Calculated properties

We ran r2SCAN molecular dynamics on one impact of a neutral 50 eV Ar atom on H-Si(100)(2×1) with one Si-H bond on each dimer atom (incident at 75° from the normal, on a line that passes 1.98 Å from H 1.4 Å above the top and 1.01 Å from H 1.4 Å above the top, slab at 0 K, at the moment of the greatest force on the projectile) (remark: one trajectory, not a mean) and found that its force on the projectile is 5.9 eV/Å, its distance from the projectile to the nearest H atom is 1.68 Å, its depth of the projectile (below the host's highest atom, negative above it) is -2.56 Å and its kinetic energy of the projectile is 46.26 eV.

We ran r2SCAN molecular dynamics on one impact of a neutral 5 eV O atom on reconstructed bare β-Si3N4(0001) (incident along the normal, aimed at a point 0.1 Å from the highest Si atom, on a line that passes 0.10 Å from Si 0.6 Å below the top and 1.66 Å from N at the top, slab at 0 K, at the moment of the greatest force on the projectile) (remark: one trajectory, not a mean) and found that its force on the projectile is 34.0 eV/Å, its distance from the projectile to the nearest Si atom is 1.28 Å and its depth of the projectile (below the host's highest atom, negative above it) is -0.71 Å.

We ran r2SCAN molecular dynamics on one impact of a neutral 50 eV Ar atom on fluorinated (-111) surface of monoclinic HfO2 with 18.3 fluorine atoms per square nanometer (incident along the normal, on a line that passes 1.88 Å from F 1.8 Å above the top and 1.18 Å from F 1.2 Å above the top, slab at 0 K, at the moment of the greatest force on the projectile) (remark: one trajectory, not a mean) and found that its force on the projectile is 30.1 eV/Å, its distance from the projectile to the nearest F atom is 1.55 Å, its depth of the projectile (below the host's highest atom, negative above it) is -0.52 Å and its kinetic energy of the projectile is 11.75 eV.

When one impact of a neutral 25 eV Ar atom on ML WS2 (incident along the normal, aimed at a point 0.1 Å from the highest W atom, on a line that passes 1.77 Å from S at the top and 1.80 Å from S at the top, slab at 0 K, at the moment of the greatest force on the projectile) is calculated with r2SCAN molecular dynamics (remark: one trajectory, not a mean), the force on the projectile is 25.9 eV/Å, the distance from the projectile to the nearest W atom is 1.85 Å, the depth of the projectile (below the host's highest atom, negative above it) is -0.22 Å and the kinetic energy of the projectile is 0.24 eV.

When one impact of a neutral 25 eV Ar atom on Cl:Si0.5Ge0.5(100)-2×1 with one terminal Cl on each of the two atoms of every dimer (perpendicular incidence, target point 0.1 Å from the highest Si, line 0.64 Å from Cl lying 1.9 Å above the top and 0.10 Å from Si lying at the top, substrate at 0 K, snapshot at the projectile's force maximum) is calculated with r2SCAN molecular dynamics (remark: one trajectory, not a mean), the force on the projectile is 29.7 eV/Å, the distance from the projectile to the nearest Cl atom is 1.67 Å, the depth of the projectile (below the host's highest atom, negative above it) is -3.13 Å and the kinetic energy of the projectile is 7.65 eV.

We ran r2SCAN molecular dynamics on one impact of a neutral 25 eV H atom on bare (100)-oriented TiN surface (incident along the normal, aimed at a point 0.1 Å from the highest Ti atom, on a line that passes 0.10 Å from Ti 0.2 Å below the top and 0.10 Å from N 2.2 Å below the top, slab at 0 K, at the moment of the greatest force on the projectile) (remark: the pseudopotentials make the closest collision's repulsion too high; one trajectory, not a mean; leaves out the loss to the electrons, which may be larger) and found that its force on the projectile is 124.5 eV/Å, its distance from the projectile to the nearest Ti atom is 0.72 Å, its depth of the projectile (below the host's highest atom, negative above it) is -0.53 Å and its kinetic energy of the projectile is 0.50 eV.